{"compound": "HfO2(-111) (monoclinic, hydroxylated, terminal OH 2.3/nm², bridging OH 2.3/nm²)", "system": "band of the O-H stretch of hydrogen-bonded OH bonded to two Hf (3 modes per cell) at the reacting site before the step O-H* + TaCl5 → O-TaCl4* + HCl, 1.3 nm² per periodic cell", "method": "r2SCAN+rVV10", "remark": "such values missed their lab check in r2SCAN+rVV10", "lowest harmonic frequency in the band [cm-1]": 3109, "position of the band's highest-lying mode in the harmonic approximation [cm-1]": 3114}
{"compound": "the aqueous cleavage of the Si-B bond of SiH2(OH)-BH3⁻ (a cluster model of boron-doped silicon) by OH⁻ with N(CH3)4⁺", "system": "3 further explicit waters, etchant at 1 mol/L, its parts already together, direct path with no adduct", "method": "LC-ωPBE-D3(BJ)/SMD//B3LYP-D4", "remark": "this method missed its lab check", "Δ‡G at 25 °C (greatest increase from the reactants or any preceding local minimum) [kJ mol⁻¹]": 140.5, "log10 of the Eyring rate constant per bond (s⁻¹) at 25 °C and 1 M preassociated etchant": -11.8}